With RPBE//r²SCAN+rVV10, we obtain for a neutral Te atom on Si's site in clean Sb-terminated Si(001)-(2×1) (2.36 nm² surface cell) (remark: r2SCAN+rVV10 missed its lab check; includes a rearrangement of the surface) an E(layer 3, under a dimer row) − E(layer 9) of -0.28 eV and a segregation energy from the ninth to the fourth atomic layer (between the dimer rows), negative if favourable of -0.12 eV.